First-principles data

Crystal	Symmetry	Method	Result
orthorhombic Hf3C2N	Immm	DFT (r2SCAN)	superconducting Tc for a Coulomb pseudopotential of 0.10 0.71 K; superconducting Tc for a Coulomb pseudopotential of 0.16 0.00 K
langasite Ba3Co3(TeO6)(PO4)2	-	r2SCAN+U	specific heat at constant volume at 298 K 0.420 J g⁻¹ K⁻¹